Simulation summary

CH3 on Ti-covered, Si-terminated TiSi2(111) (C54 phase, Ti coverage 17.6 nm⁻²), A = 1.36 nm² | rev-vdW-DF2 (remark: the program warned about an electronic state) | shortest adsorbate-to-substrate C–Ti bond distance 2.17 Å | length of the longest C-H bond within the adsorbed species 1.12 Å
a-In–Ga–Zn–O with cation ratio In:Ga:Zn = 3:2:1, Ga atom (bonded to 4 O; 3.86 Å from the defect) at an O vacancy holding one H (charge -1; as H on metal; the missing O was bonded to 1 In, 1 Ga and 1 Zn; nearest metals Zn at 1.9 Å, Ga at 1.9 Å, In at 2.2 Å, Ga at 3.2 Å and In at 3.7 Å) | r2SCAN meta-GGA (remark: not checked against measurements; a learned potential made the glass; metals trap two of the electrons, and in HSE06 such forms are almost never as stable as charge +1; without the cell's charged background, about 0.2 eV higher per unit of positive charge; with the core hole its sign may differ) | initial-state Ga 1s binding energy relative to the average for gallium in the defect-free film -0.05 eV | initial-state Ga 1s core-level shift (CLS) from the same atom's binding energy in the pristine structure -0.21 eV